First-principles data

We ran DFT-r2SCAN on La2CSe (R-3m) and found that its elastic stiffness C11 is 139 GPa, its elastic stiffness C12 is 55.0 GPa, its elastic stiffness C13 is 53.8 GPa, its elastic stiffness C33 is 148 GPa, its elastic stiffness C44 is 55.7 GPa and its elastic stiffness C14 is 12.2 GPa. We ran DFT-r2SCAN on orthorhombic copper nitrate (Pmn21) and found that its elastic stiffness C11 is 67.2 GPa, its elastic stiffness C12 is 10.6 GPa, its elastic stiffness C13 is -6.1 GPa, its elastic stiffness C22 is 30.9 GPa, its elastic stiffness C23 is 11.6 GPa and its elastic stiffness C33 is 28.5 GPa. When hexagonal Al3Ga2CuY3 (P-62m) is calculated with DFT-r2SCAN, the elastic stiffness C11 is 142 GPa, the elastic stiffness C12 is 51.1 GPa, the elastic stiffness C13 is 59.0 GPa, the elastic stiffness C33 is 152 GPa and the elastic stiffness C44 is 89.3 GPa. We ran DFT-r2SCAN on SrGe2O3S2 (P21/c) and found that its elastic stiffness C46 is 0.5 GPa. We ran DFT-r2SCAN on trigonal Ga2Au2AgY (P-3m1) and found that its elastic stiffness C11 is 178 GPa, its elastic stiffness C12 is 93.1 GPa, its elastic stiffness C13 is 80.8 GPa, its elastic stiffness C33 is 92.8 GPa, its elastic stiffness C44 is 30.9 GPa and its elastic stiffness C14 is 7.0 GPa. When triclinic Mo2ULi2O10 (P-1) is calculated with DFT-r2SCAN, the elastic stiffness C45 is 1.4 GPa, the elastic stiffness C46 is -1.3 GPa and the elastic stiffness C56 is -0.2 GPa. When tetragonal SnCaO2S (P4mm) is calculated with DFT-r2SCAN, the elastic stiffness C11 is 182 GPa, the elastic stiffness C12 is 85.4 GPa, the elastic stiffness C13 is 52.5 GPa, the elastic stiffness C33 is 140 GPa, the elastic stiffness C44 is 32.9 GPa and the elastic stiffness C66 is 79.2 GPa. When rhombohedral Mn3MgO7 (R-3) is calculated with r²SCAN+U, the elastic stiffness C11 is 324 GPa, the elastic stiffness C12 is 84.2 GPa, the elastic stiffness C13 is 49.3 GPa, the elastic stiffness C33 is 109 GPa, the elastic stiffness C44 is 7.6 GPa and the elastic stiffness C14 is 0.1 GPa. We ran DFT-r2SCAN on tetragonal Fe2SrAsP (I4mm) and found that its elastic stiffness C11 is 137 GPa, its elastic stiffness C12 is 30.2 GPa, its elastic stiffness C13 is 40.0 GPa, its elastic stiffness C33 is 85.5 GPa, its elastic stiffness C44 is 31.8 GPa and its elastic stiffness C66 is 52.1 GPa. We ran DFT-r2SCAN on orthorhombic Au2Y3La (Pmc21) and found that its elastic stiffness C44 is 10.5 GPa, its elastic stiffness C55 is 28.0 GPa and its elastic stiffness C66 is 32.0 GPa. When tetragonal GaIr2BaAs (I4mm) is calculated with DFT-r2SCAN, the elastic stiffness C11 is 191 GPa, the elastic stiffness C12 is 64.5 GPa, the elastic stiffness C13 is 50.0 GPa, the elastic stiffness C33 is 71.4 GPa, the elastic stiffness C44 is 48.4 GPa and the elastic stiffness C66 is 78.8 GPa. We ran DFT-r2SCAN on Ca5Ag3 (I4/mcm) and found that its elastic stiffness C11 is 50.3 GPa, its elastic stiffness C12 is 21.9 GPa, its elastic stiffness C13 is 25.9 GPa, its elastic stiffness C33 is 39.9 GPa, its elastic stiffness C44 is 15.8 GPa and its elastic stiffness C66 is 14.5 GPa. We ran DFT-r2SCAN on monoclinic Au2SbP2 (C2/m) and found that its elastic stiffness C44 is 56.6 GPa, its elastic stiffness C55 is 30.3 GPa, its elastic stiffness C66 is 18.0 GPa, its elastic stiffness C15 is -17.0 GPa, its elastic stiffness C25 is -2.1 GPa and its elastic stiffness C35 is 2.5 GPa. When WO2(TeO3) (Cc) is calculated with DFT-r2SCAN, the elastic stiffness C44 is 46.5 GPa, the elastic stiffness C55 is 38.1 GPa, the elastic stiffness C66 is 23.6 GPa, the elastic stiffness C15 is -1.3 GPa, the elastic stiffness C25 is -10.3 GPa and the elastic stiffness C35 is -11.2 GPa. When YSc3Mg2 (P4/mmm) is calculated with DFT-r2SCAN, the elastic stiffness C11 is 74.5 GPa, the elastic stiffness C12 is 30.8 GPa, the elastic stiffness C13 is 43.4 GPa, the elastic stiffness C33 is 55.4 GPa, the elastic stiffness C44 is 52.6 GPa and the elastic stiffness C66 is 41.5 GPa. When orthorhombic PdBaSi2 (Pmmn) is calculated with DFT-r2SCAN, the elastic stiffness C11 is 133 GPa, the elastic stiffness C12 is 73.2 GPa, the elastic stiffness C13 is 17.0 GPa, the elastic stiffness C22 is 113 GPa, the elastic stiffness C23 is 36.3 GPa and the elastic stiffness C33 is 106 GPa. We ran DFT-r2SCAN on tetragonal PdIrFe (P4/nmm) and found that its elastic stiffness C11 is 393 GPa, its elastic stiffness C12 is 101 GPa, its elastic stiffness C13 is 180 GPa, its elastic stiffness C33 is 280 GPa, its elastic stiffness C44 is 117 GPa and its elastic stiffness C66 is 72.7 GPa. When Na2SiO2(OH)2·4H2O (P-1) is calculated with r²SCAN+rVV10, the elastic stiffness C24 is 1.6 GPa, the elastic stiffness C25 is 2.4 GPa, the elastic stiffness C26 is -6.3 GPa, the elastic stiffness C34 is -0.9 GPa, the elastic stiffness C35 is 0.0 GPa and the elastic stiffness C36 is -2.6 GPa. We ran DFT-r2SCAN on Y3Cu2 (Cmmm) and found that its elastic stiffness C44 is 10.9 GPa, its elastic stiffness C55 is 29.4 GPa and its elastic stiffness C66 is 32.5 GPa. When Y2MnIr3 (R-3m) is calculated with DFT-r2SCAN, the elastic stiffness C11 is 294 GPa, the elastic stiffness C12 is 110 GPa, the elastic stiffness C13 is 109 GPa, the elastic stiffness C33 is 290 GPa, the elastic stiffness C44 is 54.4 GPa and the elastic stiffness C14 is 10.6 GPa. When Y4PtAuSe2 (P2/m) is calculated with r²SCAN+rVV10, the elastic stiffness C11 is 128 GPa, the elastic stiffness C12 is 47.2 GPa, the elastic stiffness C13 is 63.7 GPa, the elastic stiffness C22 is 129 GPa, the elastic stiffness C23 is 63.7 GPa and the elastic stiffness C33 is 126 GPa. We ran DFT-r2SCAN on orthorhombic SnGa2Pt2RhY3 (Amm2) and found that its elastic stiffness C11 is 140 GPa, its elastic stiffness C12 is 101 GPa, its elastic stiffness C13 is 100 GPa, its elastic stiffness C22 is 174 GPa, its elastic stiffness C23 is 82.3 GPa and its elastic stiffness C33 is 169 GPa. We ran DFT-r2SCAN on orthorhombic ScAgSbS4 (Imma) and found that its elastic stiffness C11 is 96.7 GPa, its elastic stiffness C12 is 42.0 GPa, its elastic stiffness C13 is 54.0 GPa, its elastic stiffness C22 is 98.5 GPa, its elastic stiffness C23 is 66.2 GPa and its elastic stiffness C33 is 92.7 GPa. When monoclinic KC3O4N3 (C2/m) is calculated with DFT-r2SCAN, the elastic stiffness C11 is 53.7 GPa, the elastic stiffness C12 is 18.6 GPa, the elastic stiffness C13 is 22.7 GPa, the elastic stiffness C22 is 83.2 GPa, the elastic stiffness C23 is 9.3 GPa and the elastic stiffness C33 is 18.8 GPa.